[PET-OMat-S (machine-learned potential)] monoclinic Pd₂Al (C2/m): ΔHf = -0.8 eV atom⁻¹
[DFT-LDA] ZnGaSnSb3 (Imm2): ΔHf = 0.0 eV atom⁻¹
[DFT (PBEsol)] SrMnNiAs2 (I-4m2): ΔHf = -0.6 eV atom⁻¹
[r2SCAN meta-GGA] orthorhombic LaMnCuP₂ (F222) (remark: doubtful: it includes the strain energy of another functional's geometry): ΔHf = -0.9 eV atom⁻¹
[LAK] cubic HfFe₄Co (F4̄3m) (remark: doubtful: it includes the strain energy of another functional's geometry): ΔHf = 0.0 eV atom⁻¹
[HSE06 hybrid DFT] Mg2Be3SSe4 (R3m): ΔHf = -1.1 eV atom⁻¹
[DFT (PBEsol)] monoclinic NbMoCr₂C₂ (Pm): ΔHf = -0.2 eV atom⁻¹
[DFT (PBEsol)] monoclinic KBrCl₆ (C2/m): ΔHf = -0.6 eV atom⁻¹
[DFT-LDA] monoclinic CsRbK₄Cl₆ (C2/m): ΔHf = -2.4 eV atom⁻¹
[DFT (PBEsol)] monoclinic Fe₃Co₆Ni₂Pd₄ (Cm), Cm-ordered, unlike-pair fraction 67%: ΔHf = 0.1 eV atom⁻¹
[HSE06 hybrid DFT] Mo4IrRhNi2 (P4/mmm): ΔHf = 0.0 eV atom⁻¹
[SOGGA11] MnNi2P (P4/mmm) (remark: doubtful: it includes the strain energy of another functional's geometry): ΔHf = -0.2 eV atom⁻¹
[DFT-LDA] Ir8Li3CuGe4 (I4/mmm) (remark: doubtful: it includes the strain energy of another functional's geometry): ΔHf = -0.2 eV atom⁻¹
[DFT-LDA] trigonal MgYRh₂Ga₂ (P3̄m1): ΔHf = -0.7 eV atom⁻¹
[WC] cubic ZrFeRhTl (F4̄3m) (remark: doubtful: it includes the strain energy of another functional's geometry): ΔHf = -0.2 eV atom⁻¹
[DFT (PBEsol)] tetragonal Sr₂Cd₃ZnGa₄ (P4̄m2): ΔHf = -0.3 eV atom⁻¹
[PET-OMAD-S (machine-learned potential)] In2Ga5PSb6 (R3m): ΔHf = -0.1 eV atom⁻¹
[PBE+U] KAgCrO3 (Cmcm): ΔHf = -1.5 eV atom⁻¹
[DFT (PBEsol)] orthorhombic TiRuSi (Pnma): ΔHf = -0.8 eV atom⁻¹
[TM] rhombohedral Cs₃MoO₃H₃ (R3) (remark: doubtful: it includes the strain energy of another functional's geometry): ΔHf = -1.2 eV atom⁻¹
[SevenNet-0 (machine-learned potential)] CoCuSn6 (R-3): ΔHf = 0.0 eV atom⁻¹
[LAK] trigonal Mg₂Hg₂STe₃ (P3m1) (remark: doubtful: it includes the strain energy of another functional's geometry): ΔHf = -0.5 eV atom⁻¹
[DFT-LDA] orthorhombic Hf₄CO (Imma) (remark: doubtful: it includes the strain energy of another functional's geometry): ΔHf = -1.3 eV atom⁻¹
[MACE-MPA-0 (machine-learned potential)] orthorhombic Rb₂Ag₂HfSe₄ (C222): ΔHf = -1.0 eV atom⁻¹
[DFT-LDA] rhombohedral TaVCo₃Cu (R3m) (remark: doubtful: it includes the strain energy of another functional's geometry): ΔHf = -0.1 eV atom⁻¹
[DFT (PBEsol)] tetragonal Sr₂ZrO₂Se₂ (I4/mmm): ΔHf = -2.6 eV atom⁻¹
[r2SCAN meta-GGA] rhombohedral Sn₄CdSe₂Te₃ (R3m): ΔHf = -0.3 eV atom⁻¹
[HSE06 hybrid DFT] tetragonal CaMnIrGe₂ (I4̄m2) (remark: doubtful: it includes the strain energy of another functional's geometry): ΔHf = -0.5 eV atom⁻¹
[r2SCAN meta-GGA] rhombohedral HfTa₂SiC₄ (R3m): ΔHf = -0.4 eV atom⁻¹
[DFT-LDA] triclinic C₄₄H₃₄N₂O₆ (P1̄) (remark: doubtful: it includes the strain energy of another functional's geometry): ΔHf = -0.2 eV atom⁻¹
[DFT (PBEsol)] monoclinic Rh₂MnSe₆ (C2/m): ΔHf = -0.4 eV atom⁻¹
[r2SCAN meta-GGA] cubic NaLaRuH₆ (F4̄3m): ΔHf = -0.6 eV atom⁻¹